First-principles data

Formula & Symmetry & Functional & Result \\
\hline
Hf2PdAu6 & C2/m & r2SCAN meta-GGA & interband ε2 (0.5 eV) 59; interband ε2 (0.75 eV) 36; interband ε2 (1 eV) 34; interband ε2 (1.25 eV) 27; interband ε2 (1.5 eV) 23; interband ε2 (2 eV) 19 \\
AgGaSnSe$_{4}$ & I$\bar{4}$ & r²SCAN+rVV10 & elastic constant (C16) -0.4 GPa \\
RbNa$_{3}$Pa$_{4}$S$_{12}$ & Im$\bar{3}$ & r²SCAN+rVV10 & distance to the next valence band 0.00 eV \\
CsRhH$_{4}$ & C2/c & r²SCAN+SOC & r2SCAN gap with the coupling 1.29 eV \\
Mn$_{2}$Fe$_{3}$W(PO$_{4}$)$_{6}$ & R3 & r²SCAN+U & site moments (W) -0.44 μB \\
Ca$_{5}$Co$_{2}$Sc$_{2}$O$_{12}$ & C2 & r²SCAN+U & field gradient Vzz (Co) 12.9 ×10²¹ V/m²; field gradient's asymmetry (Co) 0.96; quadrupole coupling size (Co) 131 MHz; highest NQR line (Co) 25.3 MHz \\
SrPdZnGa & R3m & r2SCAN meta-GGA & resistivity times mean free path along worst axis 50.6 ×10⁻¹⁶ Ω m² \\
MnB$_{2}$S$_{4}$O$_{16}$ & P2$_{1}$/c & r²SCAN+U & bulk modulus 43 GPa \\